Computed values

DD-RSH-CAM predicts that an Au interstitial defect (Au_i) in cubic boron nitride (remark: a lower state may be missing; spin-orbit coupling matters here, and is left out; less sure for a partly filled d or f shell; a charge may not be stable; the guest may have taken a host atom's site; this method missed its lab check) has a (+3/+2) defect level above the top of the valence band of 0.27 eV and a (+3/+2) defect level below the bottom of the conduction band of 6.27 eV.